Simulation summary

When Ir substituting for Rh (next to 12 Rh) in tetragonal intermetallic Rh3Pd (P4/mmm) (on 1 of 24 sublattice sites) is calculated with r²SCAN, the a-axis length is 2.704 Å, the cell length c is 7.677 Å, the doped-site bond distance d_avg, averaged over the 12 nearest neighbours is 2.672 Å and the change in average atomic volume is 0.105 %.
We ran GGA-PBEsol on Si substituting for Ga (4-fold site) in orthorhombic intermetallic Ca2AgGa3Al4 (C222) (on 1 of 9 sublattice sites) (remark: doubtful: it relaxed to a cell whose proportions differ from the given one's by over 8%) and found that its density of states within about 0.4 eV of the Fermi energy is 0.270 states/eV per atom.
We ran GGA-PBEsol on Sc4AlBiN2 (Amm2) and found that its density of states within about 0.4 eV of the Fermi energy is 0.496 states/eV per atom.
We ran GGA-PBEsol on Rb2SnBr2Cl4 (I4/mmm) and found that its ΔHf is -1.49 eV atom⁻¹.
We ran r2SCAN+SOC on a neutral Pd-on-In antisite in Pd2Au3In3 (P31m) (24-atom cell, from the pure elements) and found that its ΔEf is 0.51 eV.
When monoclinic Na5HCl3F (Cm) is calculated with SevenNet-0+D3(BJ) (machine-learned potential), the compression modulus is 27 GPa.
When a neutral Mo-on-Y antisite (site 1 of 2) in Y3MoC3 (Cmcm) (28-atom cell) is calculated with GGA-PBEsol, the density of states within about 0.4 eV of the Fermi energy is 0.395 states/eV per atom.
When Ba substituting for Sr in Sr2Rh3Sn (R-3m) (1 in 8) is calculated with r2SCAN+SOC, the density of states within about 0.4 eV of the Fermi energy is 0.573 states/eV per atom.
When monoclinic La4PAsSb2 (P2/m) is calculated with r²SCAN, the density of states within about 0.4 eV of the Fermi energy is 0.125 states/eV per atom.
When tetragonal intermetallic HfPd5Al (P4/mmm) is calculated with r²SCAN, the a-axis length is 4.009 Å and the cell length c is 6.922 Å.
We ran HSE on neutral As on the Sb site (site 4 of 4) in triclinic AlIn5As2Sb4 (P1) (36-atom host supercell, chemical potentials taken from the elemental phases) (remark: doubtful: it includes the strain energy of another functional's geometry) and found that its ΔEf is -0.26 eV.
When Br substituting for S (site 2 of 5) in monoclinic W3TaS5Te3 (Pm) (on 1 of 10 sublattice sites) is calculated with HSE, the density of states within about 0.4 eV of the Fermi energy is 0.259 states/eV per atom.
When orthorhombic Cs2CuAgO2 (cesium copper silver oxide) (Fmmm) is calculated with LDA, the ΔHf is -0.99 eV atom⁻¹.
We ran BLYP on trigonal intermetallic ScRu3Sn2 (P-3m1) (remark: doubtful: it includes the strain energy of another functional's geometry) and found that its ΔHf is -0.18 eV atom⁻¹.
We ran HSE on a neutral In vacancy defect (site 3 of 3) in orthorhombic In5GaP6 (indium gallium phosphide) (C222) (simulation box of 24 atoms) and found that its calculated widest gap in the density of states around EF is 1.153 eV and its calculated energy gap between occupied and unoccupied states is 0.000 eV.
When Ti2In5 (P4/mbm) is calculated with optB86b-vdW, the density of states within about 0.4 eV of the Fermi energy is 0.691 states/eV per atom.
We ran GGA-PBEsol on a neutral Pd vacancy (14-fold site) in Pd3Ni3Ag2Sn4 (P2/m) (24-atom cell) and found that its density of states within about 0.4 eV of the Fermi energy is 0.408 states/eV per atom.
When a (010) slab of monoclinic intermetallic Sc2Pt2Ga3Al (Cm) (10.5 Å thin film) is calculated with HSE, the work function φ is 4.44 eV.
When a (101) slab of tetragonal intermetallic Mn2NiAl3 (P4/mmm) (8.0 Å thin film) is calculated with HISS, the calculated bandgap energy is 0.00 eV.
We ran GGA-PBEsol on neutral Ga on the Al site (site 2 of 3) in tetragonal GaAl5As6 (gallium aluminum arsenide) (P-4m2) (simulation box of 48 atoms) and found that its median optical transition energy E_med is 4.203 eV.
We ran r²SCAN on a (010) slab of monoclinic Cs2BaI4 (cesium barium iodide) (C2/m) (12.7 Å thin film) and found that its VBM depth below vacuum is 5.62 eV.
We ran GGA-PBEsol on Cd substituting for Al in K3AlO3 (C2/m) (1 in 4) and found that its energy of substitution is 6.81 eV.
When the (11-20) surface of Ca2NH (R-3m) (10.6 Å film) is calculated with BEEF-vdW, the calculated bandgap energy is 1.05 eV.
When Hf4Ti2SiGe3 (Amm2) is calculated with LDA, the density of states within about 0.4 eV of the Fermi energy is 0.796 states/eV per atom.